DFT results

| formula | symmetry | system | functional | remark | ²⁹Si a$_{iso}$ [MHz] | b(²⁹Si) (A∥ = a + 2b) [MHz] |
|---|---|---|---|---|---|---|
| diamond cubic Si | Fd$\bar{3}$m, #227 | point defect Zr$_{i}$, charge 0, spin 1, about C3v symmetry, nucleus: Si with 4 Si at 2.33 to 2.35 Å, 4.54 Å from the atom with the most spin, mean of 6 alike | r2SCAN on HSE06 geometries | the ground state is unsure; not fully relaxed; the isotropic part lacks core polarization | -9.01 | -0.09 |
| 4H-SiC | - | point defect B$_{C}$, 4H polytype, charge +1, spin 1, on the quasi-cubic site of C, about Cs symmetry, nucleus: Si with 4 C at 1.88 to 1.90 Å, 3.21 Å from the atom with the most spin | HSE06 | the ground state is unsure; the isotropic part lacks core polarization | 6.19 | 0.64 |
| beta-Si$_3$N$_4$ | P6$_3$/m, #176 | (O$_{i}$–V$_{Si}$) defect complex, charge +3, spin 1/2, about C1 symmetry, nucleus: Si with 4 N at 1.72 to 1.83 Å, 2.74 Å from the atom with the most spin | DD-PBE0 on HSE06 geometries | the isotropic part lacks core polarization | -19.7 | -2.79 |
| alpha-quartz SiO2 | P3221 | As on Si's site next to interstitial F, charge -1, spin 1/2, about C1 symmetry, nucleus: Si with 4 O at 1.60 to 1.63 Å, 3.07 Å from the atom with the most spin | PBEsol on HSE06 geometries | this charge is never the stable one; the isotropic part lacks core polarization | -10.8 | -1.83 |